Formula & System & Theory & Remark & Energy relative to the polar Pca21 film [meV per formula unit] \\
\hline
antipolar HfO$_{2}$, orthorhombic, SG 61 (Pbca) & clamped to the polar phase's (111) plane at +2% biaxial strain, in its own lowest orientation & HSE06 on r²SCAN+rVV10 geometries & not checked against measurements & -3.1 \\
P21/c phase of ZrO$_{2}$ & clamped to the polar phase's (111) plane at +1% biaxial strain, in its own lowest orientation & DFT-LDA & not checked against measurements & 19.1 \\
ZrO$_{2}$:Ba (3.12 cat%) in the monoclinic P21/c phase with compensating V_O on 1.56% of sites & clamped to the polar phase's (111) plane at +1% biaxial strain, in its own lowest orientation, one quasi-random Zr31BaO63 cell & DFT (PBEsol) & not checked against measurements & 17.5 \\
antipolar orthorhombic (Pbca) Hf0.5Zr0.5O2 with Ti on 6.25% of the cation sites & clamped to the polar phase's (111) plane at -3% biaxial strain, in its own lowest orientation, one quasi-random Hf15Zr15Ti2O64 cell & r2SCAN meta-GGA & not checked against measurements & -23.8 \\
polar orthorhombic (Pca21) HfO2 with Ca on 3.12% of the cation sites and compensating vacancies on 1.56% of the O sites & clamped to the polar phase's (111) plane at 0% biaxial strain, in its own lowest orientation, one quasi-random Hf31CaO63 cell & DFT-LDA & not checked against measurements & 0.0 \\
polar o-Hf$_{0.5}$Zr$_{0.5}$O$_{2}$ with 6.25% of the cations replaced by Sc and 1.56% of the O sites left vacant as compensation & clamped to the polar phase's (001) plane at +2% biaxial strain, in its own lowest orientation, one quasi-random Hf15Zr15Sc2O63 cell & HSE06 on r²SCAN+rVV10 geometries & not checked against measurements & -13.4 \\
Ge-doped tetragonal ZrO$_{2}$ (P42/nmc) with 6.25% of the cation sites substituted & clamped to the polar phase's (001) plane at -3% biaxial strain, in its own lowest orientation, one quasi-random Zr30Ge2O64 cell & DFT-LDA & the same calculation in r2SCAN+rVV10 missed its lab check & -60.3 \\
monoclinic (P21/c) Hf0.5Zr0.5O2 & clamped to the polar phase's (111) plane at 0% biaxial strain, in its own lowest orientation, one quasi-random Hf16Zr16O64 cell & DFT-LDA & not checked against measurements; the monoclinic phase is strongly distorted & 59.2 \\
aluminum-doped tetragonal ZrO$_{2}$ (space group P42/nmc) with Al on 6.25% of its cation sites and compensating vacancies on 1.56% of its O sites & clamped to the polar phase's (111) plane at -1% biaxial strain, in its own lowest orientation, one quasi-random Zr30Al2O63 cell & HSE06 on r²SCAN+rVV10 geometries & the same calculation in r2SCAN+rVV10 missed its lab check; the polar phase is strongly distorted & -4.5 \\
polar Pca2₁ phase of Hf$_{0.5}$Zr$_{0.5}$O$_{2}$ with 6.25 cat.% Ge & clamped to the polar phase's (001) plane at +1% biaxial strain, in its own lowest orientation, one quasi-random Hf15Zr15Ge2O64 cell & DFT (PBEsol) & not checked against measurements & -4.5 \\
antipolar orthorhombic (Pbca) Hf0.5Zr0.5O2 with Y on 6.25% of the cation sites and compensating vacancies on 1.56% of the O sites & clamped to the polar phase's (111) plane at -2% biaxial strain, in its own lowest orientation, one quasi-random Hf15Zr15Y2O63 cell & r²SCAN+rVV10 & not checked against measurements & -13.4 \\
Ce:HfO$_{2}$ in the non-polar Pbcn phase, 6.25% Ce on cation sites & clamped to the polar phase's (001) plane at -2% biaxial strain, in its own lowest orientation, one quasi-random Hf30Ce2O64 cell & DFT-LDA & not checked against measurements & 85.5 \\